| Formula | Symmetry | Method | Remark | Enthalpy of mixing ΔH$_{mix}$ from the Cmcm end members TiB and TiC [meV atom⁻¹] |
|---|---|---|---|---|
| Ti$_2$BC | Amm2 | BLYP | doubtful: it includes the strain energy of another functional's geometry | 189.6 |